DFT results

DFT (r2SCAN) gives the (0001) surface of hexagonal Mg3Zr4 [P6_3/m, No. 176] (12.4 Å thick) a WF of 4.04 eV.

HSE12 gives the (100) surface of tetragonal PbTe3 [P4/nmm, No. 129] (11.2 Å thick) a WF of 4.46 eV.

DFT (r2SCAN) predicts that the (100) surface of tetragonal VPd7 [I4/mmm, No. 139] (9.7 Å thick) (remark: doubtful) has a WF of 4.82 eV.

DFT (r2SCAN) gives the (100) surface of Nb2In5 [P4/mbm] (10.0 Å film) a WF of 4.15 eV.

r²SCAN+D3(BJ) gives the (110) surface of tetragonal Ca4In2O [I4_1/amd, No. 141] (8.6 Å thick) a WF of 2.82 eV.

WC gives the (110) surface of tetragonal Nb2CrRu [P4/mmm, No. 123] (8.7 Å thick) a WF of 4.22 eV.

v2-sregTM predicts that the (11-20) surface of BaNiGe2 [R-3m] (8.1 Å film) has a WF of 3.10 eV.

hybrid DFT (HSE06) gives the (100) surface of tetragonal BaPd2Sn2 [P4/nmm, No. 129] (4.7 Å thick) a WF of 3.57 eV.